Calculated properties

Crystal; Space group; Case; Theory; Calculated electronic band gap [eV]
Cu2S3Ti; No. 12; -; HSE06; 1.11
Ta5Mn; P4/mmm; -; HSEsol; 0.00
Cl6MnRbSc; No. 149; -; revPBE0; 5.53
AgAu2CuIn; No. 156; -; rev-vdW-DF2; 0.00
rhombohedral KNbO3; No. 160; +1% (11-20) biaxial strain; HSE12s; 3.90
Mo4TaTi; No. 65; -; LDA; 0.00
CdPbTe2; No. 156; -; rVV10; 0.47
TiNb3Ru; R3m; -; WC; 0.00